According to r2SCAN, Li$_{2}$MgGa (space group F$\bar{4}$3m, no. 216) has a crystal density of 2.62 g/cm³, a decomposition energy ΔE$_{d}$ (compound minus competing phases) of 6 meV atom⁻¹, a cohesive energy E$_{c}$ of 2.18 eV atom⁻¹ and a DOS at the Fermi level of 0.28 per eV per atom.